vacuum-separated Hf0.5Zr0.5O2 (010) slab containing 6 cation planes and constructed from the antipolar orthorhombic structure (space group Pbca), indexed on a 10.0 × 5.2 × 5.1 Å cell, Hf and Zr in alternate planes, bare by r2SCAN+rVV10 (remark: not checked against measurements) -> E_surf (mean of both faces) 2.09 J/m², relative energy ΔE referenced to monoclinic P21/c bulk 573.3 meV per cation, bulk energy difference ΔE, parent phase minus monoclinic (P21/c) phase 21.6 meV per cation, vacuum-level difference ΔE_vac between the two sides (absolute value) 0.90 eV
cyclopentadiene adsorbed on Al/Sc-terminated Al3Sc(111) by r2SCAN+rVV10//rev-vdW-DF2 (remark: the same calculation in rev-vdW-DF2 missed its lab check) -> Ead (negative = bound) -1.31 eV, energy of formation from CH4(g) and H2(g) 5.45 eV
Ir(111) slab with an adatom, reaction Ir* + 2 HCl(g) + PMe3(g) → IrCl2(PMe3)(g) + H2(g) at the added Ir atom (originally bonded to 3 Ir), 1.59 nm² cell by rev-vdW-DF2//r2SCAN+rVV10 (remark: not checked against measurements; its electronic state is in doubt) -> energy change of the overall reaction per etched atom -1.12 eV
gas-phase ligand exchange Ni(CH2CHCH2)Cp + Zn(C2H5)2 → Ni(C2H5)Cp + Zn(CH2CHCH2)(C2H5) by transition-state theory with Eckart tunneling on PW6B95-D3(BJ)//ωB97X-D3(BJ) (remark: not checked against measurements) -> common logarithm of the high-pressure limiting rate coefficient in cm³ molecule⁻¹ s⁻¹ at 100 °C -22.0, common logarithm of the high-pressure limiting rate coefficient in cm³ molecule⁻¹ s⁻¹ at 200 °C -19.2, common logarithm of the high-pressure limiting rate coefficient in cm³ molecule⁻¹ s⁻¹ at 300 °C -17.7, common logarithm of the high-pressure limiting rate coefficient in cm³ molecule⁻¹ s⁻¹ at 400 °C -17.2